DFT results

Within r2SCAN meta-GGA, Pt7Ni5 (Pmm2) (+2% biaxial strain in the (010) plane, other dimensions held) is found to have a DOS within ~0.4 eV of E_F of 0.795 states/eV per atom, a spin polarization near the Fermi level of -38.00 %, a maximum atom-resolved spin moment of 1.109 μB, a strain energy of 16.61 meV/atom and an average in-plane normal stress (+ tensile, − compressive) of 9.250 GPa.
Cd1 P2 Si1 (#122) (-2.4% [110] uniaxial strain, lateral dimensions fixed) was studied in vdW-DF-cx, where its m_h* (harmonic average over directions) equals 0.282 m_0. In experiments on unstrained Cd1 P2 Si1 (chalcopyrite, I-42d), the hole mass is 0.7 m_e.